Computed values

AgNCO (P-1) | DFT (r2SCAN) (remark: doubtful: it includes the strain energy of another functional's geometry) | enthalpy of formation 0.35 eV/atom
MgAl2Se4 (Ima2), ordered, space group Ima2 | DFT (PBEsol) | enthalpy of formation -0.91 eV/atom
HfGe (P6_3/mmc) | TPSS | electronic DOS in a window of about ±0.2 eV centered on the Fermi energy 0.360 states/eV per atom | Fermi velocity averaged over the Fermi surface 5.054 10⁵ m/s
Cd3HgSSe3 (Pm) | hybrid DFT (HSE06) | calculated minimum vertical band gap 1.190 eV | median photon energy of the optical transitions 5.746 eV
In2AlGaS4 (P1), using the In2AlGaSe4 cell parameters | AM05 | calculated minimum vertical band gap 1.425 eV
Fe5In (Cmmm) | vdW-DF-cx (remark: doubtful: it includes the strain energy of another functional's geometry) | enthalpy of formation 0.19 eV/atom
CoSe (R-3m), on the lattice of MnSe | DFT (PBEsol) | electronic DOS in a window of about ±0.4 eV centered on the Fermi energy 1.816 states/eV per atom | highest Γ-point phonon frequency of the simulation cell 113.1 cm⁻¹ | largest local magnetic moment (spin contribution) 1.954 μB
MoRu (R-3m) | WC | electronic DOS in a window of about ±0.2 eV centered on the Fermi energy 1.038 states/eV per atom | Fermi velocity averaged over the Fermi surface 5.450 10⁵ m/s
Ba2Pd3P3 (Immm) | hybrid DFT (HSE06) | enthalpy of formation -1.00 eV/atom
C7H8N4S (P2_1), at 1 GPa | GLLB-SC | calculated band gap 3.98 eV
MoMnAs (P-43m), uniaxial [110] strain of -0.75% | DFT (r2SCAN) | volume 15.3 Å3/atom
B20 CoGe (P213), +1.5% biaxial strain in the (111) plane, other dimensions held | optPBE-vdW | elastic strain energy 5.205 meV atom⁻¹ | mean in-plane stress (negative in compression) 4.351 GPa
Sr2CrNbO6 (C2/m), spin polarisation off | RPA@r2SCAN (remark: doubtful: it includes the strain energy of another functional's geometry) | energy relative to the FM-initialized state 1477 meV per Cr atom
C7H5NO5 (P-1), -0.75% (001) biaxial strain | r2SCAN+D3(BJ)-ATM | effective mass of electrons 3.49 mₑ
LaAu2InO4 (C2/m) | DFT (r2SCAN) (remark: doubtful) | hole eff. mass (directional harmonic avg.) 2.706 mₑ
Mo3AsP2 (R32), R32 atomic arrangement with 67% mixed pairs | DFT (r2SCAN) | cell length a 5.675 Å | c-axis lattice parameter 9.685 Å | ρ_calc 7.832 g/cm3 | nearest-neighbor distance averaged over all atoms 2.471 Å